Computed values

rhombohedral ordered PbS0.25Se0.25Te0.5 [R3m, No. 160] by PET-OMAD-S (machine-learned potential) → elastic constant C11 42.76 GPa, elastic constant C12 40.31 GPa, elastic constant C13 3.26 GPa, elastic constant C33 28.81 GPa, elastic constant C44 8.24 GPa